First-principles data

compound  symmetry  theory  result
tetragonal SrMo₂Si₂C  P4/mmm, no. 123  HSE06  density of electronic states g(E) within roughly 0.2 eV on either side of the Fermi level 0.267 states/eV per atom; Hill shear modulus 112.9 GPa; VRH Young's modulus 272.8 GPa; elastic stiffness coefficient c11 384.9 GPa; elastic stiffness coefficient c12 79.87 GPa; elastic stiffness coefficient c13 68.00 GPa
Ag2HgGeTeSSe2  P1  MS1  formation energy per atom -0.17 eV per atom